Calculated properties

Within SevenNet-l3i5+D3(BJ) (machine-learned potential), BeP2 (No. 14) (at 10 GPa) is found to have a volume per atom of 14.2 Å³ per atom.
Within DFT (r2SCAN), Co2Pt (No. 63) (moments alternating up-down-up-down) (remark: doubtful) is found to have a ΔE with respect to the parallel-spin start of 390.1 meV per Co atom.